Computed values

With r²SCAN+D3(BJ), we obtain for a neutral native Zn interstitial in ZnTe (zinc telluride) (P3̄m1, No. 164) (36-atom supercell) a M_tot per cell of 0.000 μB and a largest on-site spin moment of 0.000 μB.